First-principles data

We ran r²SCAN+rVV10 on a lone HCl molecule on free-standing graphene with a one-ring nanopore of six missing atoms (dissociated and chemisorbed) (remark: one such state, which may not be the lowest) and found that its center-of-mass height h_COM measured from the sheet midplane is 0.00 angstrom, its radial distance of the mass center from the surface normal through the defect center is 1.10 angstrom, its Bader charge of the molecule's atoms together is 0.07 e, its closest Cl(molecule)···C(sheet) contact is 1.74 angstrom, its closest H(molecule)···C(sheet) contact is 1.08 angstrom and its Cl-H distance between the molecule's formerly bonded atoms is 2.598 Å.